Simulation summary

With r²SCAN, we obtain for Ca3Zn11 [Immm] an average Bader volume per Ca atom of 13.9 Å³ and an average Bader volume per Zn atom of 19.2 Å³.
Calculations on LiCa2Ge3 [Pnnm] with r²SCAN yield an average Bader volume per Li atom of 3.9 Å³, an average Bader volume per Ca atom of 14.9 Å³ and an average Bader volume per Ge atom of 33.4 Å³.
Calculations on C6H7ClN2O2 [P-1] with r²SCAN+rVV10 yield an average Bader volume per C atom of 8.8 Å³, an average Bader volume per H atom of 4.1 Å³, an average Bader volume per O atom of 18.5 Å³, an average Bader volume per N atom of 14.1 Å³ and an average Bader volume per Cl atom of 33.7 Å³.
With r²SCAN+rVV10, we obtain for K2GaCl4F [P4/mmm] an average Bader volume per K atom of 20.0 Å³, an average Bader volume per Ga atom of 8.2 Å³, an average Bader volume per Cl atom of 30.5 Å³ and an average Bader volume per F atom of 13.7 Å³.
With r²SCAN, we obtain for La5Ni2Au2 [Cmce] an average Bader volume per La atom of 24.7 Å³, an average Bader volume per Ni atom of 23.8 Å³ and an average Bader volume per Au atom of 34.7 Å³.
Calculations on Na2CeCdSe4 [P2/m] with r²SCAN+rVV10 yield an average Bader volume per Na atom of 9.5 Å³, an average Bader volume per Ce atom of 19.3 Å³, an average Bader volume per Cd atom of 18.2 Å³ and an average Bader volume per Se atom of 35.9 Å³.
Calculations on MgNiB4 [Cmmm] with r²SCAN yield an average Bader volume per Mg atom of 5.0 Å³, an average Bader volume per Ni atom of 9.7 Å³ and an average Bader volume per B atom of 9.3 Å³.
With r²SCAN, we obtain for BaMg5As4 [P-3m1] an average Bader volume per Ba atom of 27.8 Å³, an average Bader volume per Mg atom of 6.9 Å³ and an average Bader volume per As atom of 44.4 Å³.
With r²SCAN, we obtain for Ca3WN3 [Cmcm] an average Bader volume per Ca atom of 13.1 Å³, an average Bader volume per W atom of 22.9 Å³ and an average Bader volume per N atom of 17.8 Å³.
With r²SCAN, we obtain for AuIn2 [P21/m] an average Bader volume per Au atom of 25.4 Å³ and an average Bader volume per In atom of 21.0 Å³.
Calculations on Fe15Co [Pm-3m] with r²SCAN yield an average Bader volume per Fe atom of 11.6 Å³ and an average Bader volume per Co atom of 11.9 Å³.
With r²SCAN+rVV10, we obtain for Ta2WTe6 [C2/m] an average Bader volume per Ta atom of 15.0 Å³, an average Bader volume per W atom of 17.8 Å³ and an average Bader volume per Te atom of 32.4 Å³.
Calculations on Sc2Nb3Si4 [P21/c] with r²SCAN yield an average Bader volume per Sc atom of 11.2 Å³, an average Bader volume per Nb atom of 15.7 Å³ and an average Bader volume per Si atom of 20.4 Å³.
Calculations on NaLi2CuF6 [R3] with r²SCAN yield an average Bader volume per Na atom of 7.6 Å³, an average Bader volume per Li atom of 3.0 Å³, an average Bader volume per Cu atom of 7.0 Å³ and an average Bader volume per F atom of 14.1 Å³.
With r²SCAN, we obtain for Sr2ZnReO6 [P21/c] an average Bader volume per Sr atom of 15.7 Å³, an average Bader volume per Zn atom of 8.3 Å³, an average Bader volume per Re atom of 9.1 Å³ and an average Bader volume per O atom of 12.5 Å³.
Calculations on HgV2O6 [Pbca] with r²SCAN yield an average Bader volume per Hg atom of 18.1 Å³, an average Bader volume per V atom of 6.6 Å³ and an average Bader volume per O atom of 12.4 Å³.
Calculations on Sn2SeS [P21/m] with r²SCAN+rVV10 yield an average Bader volume per Sn atom of 23.5 Å³, an average Bader volume per Se atom of 29.7 Å³ and an average Bader volume per S atom of 26.9 Å³.
Calculations on In6Sn8S19 [P1] with r²SCAN yield an average Bader volume per In atom of 15.4 Å³, an average Bader volume per Sn atom of 21.1 Å³ and an average Bader volume per S atom of 26.5 Å³.
Calculations on TaPtGa [F-43m] with r²SCAN yield an average Bader volume per Ta atom of 14.8 Å³, an average Bader volume per Pt atom of 24.7 Å³ and an average Bader volume per Ga atom of 15.0 Å³.
With r²SCAN, we obtain for La2TiPd4Sb3 [P-4m2] an average Bader volume per La atom of 23.1 Å³, an average Bader volume per Ti atom of 13.2 Å³, an average Bader volume per Pd atom of 22.2 Å³ and an average Bader volume per Sb atom of 24.5 Å³.
Calculations on Rb4La3PuSe8 [R-3m] with r²SCAN+rVV10 yield an average Bader volume per Rb atom of 29.0 Å³, an average Bader volume per La atom of 22.4 Å³, an average Bader volume per Pu atom of 22.4 Å³ and an average Bader volume per Se atom of 40.6 Å³.
Calculations on CsV(C2O4)2·6H2O [C2/m] with r²SCAN+U+rVV10 yield an average Bader volume per Cs atom of 36.3 Å³, an average Bader volume per V atom of 8.1 Å³, an average Bader volume per H atom of 1.6 Å³, an average Bader volume per C atom of 4.7 Å³ and an average Bader volume per O atom of 17.3 Å³.
With r²SCAN, we obtain for Ni8IrS8 [Fm-3m] an average Bader volume per Ni atom of 11.0 Å³, an average Bader volume per Ir atom of 16.4 Å³ and an average Bader volume per S atom of 17.9 Å³.
Calculations on C42H18F8O4 [P-1] with r²SCAN+rVV10 yield an average Bader volume per C atom of 9.3 Å³, an average Bader volume per H atom of 6.2 Å³, an average Bader volume per O atom of 18.7 Å³ and an average Bader volume per F atom of 15.6 Å³.